DFT results

Formula  Case  Theory  Remark  Initial-state O 1s core-level shift (CLS) from the mean O binding energy in the defect-free film [eV]  Initial-state chemical shift of the O 1s XPS binding energy from the same atom's defect-free value [eV]
InGaZnO4 in the amorphous phase  O atom (of a hydroxyl; neighbours Zn at 1.94 Å (which has 4 O), Zn at 1.95 Å (4 O), In at 2.56 Å (4 O); H at 0.995 Å; 1.0 Å from the defect) at interstitial H (charge -1; as a hydroxyl; nearest metals Zn at 2.4 Å, Zn at 2.4 Å, Zn at 2.4 Å, Zn at 2.9 Å and Zn at 3.0 Å)  DFT (r2SCAN)  not checked against measurements; a learned potential made the glass; metals trap two of the electrons, and in HSE06 such forms are almost never as stable as charge +1; includes a lasting rearrangement of the glass; without the cell's charged background, about 0.2 eV higher per unit of positive charge; with the core hole its sign may differ  0.44  0.57